| Formula | Case | Method | Remark | ⟨ICOHP⟩ of intact Si–Si back bonds prior to surface modification (lifted surface Si bearing 3 added I) [eV] | Mean ICOHP of the surviving back bonds to silicon after modification, for a lifted surface silicon atom bonded to 3 of the added iodine atoms [eV] |
|---|---|---|---|---|---|
| originally adsorbate-free Si(100) with buckled dimer rows in p(2×2) order, with 8.5 I nm⁻² added by adsorption | A = 1.18 nm² per surface cell | r²SCAN+rVV10 | a rebuilt layer, which a real surface needn't reach; from a provisional projection | -5.84 | -5.15 |